Within r²SCAN shifted to the HSE06 gap, NaLiRuF6 in C2/c is found to have a refractive index at 589 nm (at 15° from c) of 1.55, a refractive index at 589 nm (at 16° from a) of 1.60 and a refractive index at 589 nm (at 5° from b) of 1.60.
PbNaB$_5$O$_9$ in P2$_1$/c was studied in r²SCAN shifted to the HSE06 gap, where its refractive index at 589 nm (perpendicular to the ab plane) equals 1.69, its refractive index at 589 nm (along b) equals 1.73 and its refractive index at 589 nm (along a) equals 1.73.
Within r²SCAN+U shifted to the HSE06 gap, SnMnK$_2$F$_6$ in R$\bar{3}$ is found to have a refractive index at 589 nm (across c) of 1.65 and a refractive index at 589 nm (along c) of 1.66.
Within r²SCAN+rVV10 shifted to the HSE06 gap, SnCs$_2$Se$_3$ in C2/m is found to have a refractive index at 589 nm (along b) of 2.13, a refractive index at 589 nm (nearly perpendicular to the bc plane) of 2.26 and a refractive index at 589 nm (at 7° from c) of 2.28.
RbCe2CuS4 in Cmcm was studied in r²SCAN+rVV10 shifted to the HSE06 gap, where its refractive index at 589 nm (along a) equals 2.38, its refractive index at 589 nm (along b) equals 2.32 and its refractive index at 589 nm (along c) equals 2.46.
Bi2O(PO4) in C2/c was studied in r²SCAN shifted to the HSE06 gap, where its refractive index at 589 nm (along b) equals 2.07, its refractive index at 589 nm (at 24° from c) equals 2.18 and its refractive index at 589 nm (at 50° from a) equals 2.88.
Within r²SCAN shifted to the HSE06 gap, Ga$_5$P$_3$Te$_2$S in Pmm2 is found to have a refractive index at 589 nm (along a) of 3.30, a refractive index at 589 nm (along b) of 3.34 and a refractive index at 589 nm (along c) of 3.32.
Within r²SCAN shifted to the HSE06 gap, AmK$_3$F$_7$ in Cm is found to have a refractive index at 589 nm (at 11° from a) of 1.43, a refractive index at 589 nm (at 25° from c) of 1.45 and a refractive index at 589 nm (along b) of 1.46.
Within r²SCAN shifted to the HSE06 gap, Cr$_2$WSi$_6$ in C222 is found to have a refractive index at 589 nm (along a) of 6.53, a refractive index at 589 nm (along b) of 6.98 and a refractive index at 589 nm (along c) of 5.18.
C$_{20}$H$_{22}$B$_2$N$_2$O$_{14}$ in P$\bar{1}$ was studied in r²SCAN+rVV10 shifted to the HSE06 gap, where its refractive index at 589 nm (at 28° from a) equals 1.51, its refractive index at 589 nm (at 11° from b) equals 1.93 and its refractive index at 589 nm (at 26° from c) equals 1.93.
Within r²SCAN shifted to the HSE06 gap, Ra2EuBiO6 in R-3 is found to have a refractive index at 589 nm (across c) of 2.02 and a refractive index at 589 nm (along c) of 2.03.
Within r²SCAN shifted to the HSE06 gap, Sn$_3$Ti$_2$O$_{10}$ in Cmm2 is found to have a refractive index at 589 nm (along a) of 2.15, a refractive index at 589 nm (along b) of 2.12 and a refractive index at 589 nm (along c) of 2.26.
BiBr$_2$Cl in C2/m was studied in r²SCAN+rVV10 shifted to the HSE06 gap, where its refractive index at 589 nm (at 45° from c) equals 2.24, its refractive index at 589 nm (along b) equals 2.29 and its refractive index at 589 nm (at 25° from a) equals 2.40.
Within r²SCAN+rVV10 shifted to the HSE06 gap, SnKCsI$_4$ in I4mm is found to have a refractive index at 589 nm (across c) of 2.58 and a refractive index at 589 nm (along c) of 2.22.
Within r²SCAN shifted to the HSE06 gap, CsPrSiO4 in P21/m is found to have a refractive index at 589 nm (nearly perpendicular to the ab plane) of 1.72, a refractive index at 589 nm (along b) of 1.72 and a refractive index at 589 nm (at 4° from a) of 1.76.
CaNiPt3O8 in R-3m was studied in r²SCAN+U shifted to the HSE06 gap, where its refractive index at 589 nm (across c) equals 2.38 and its refractive index at 589 nm (along c) equals 2.03.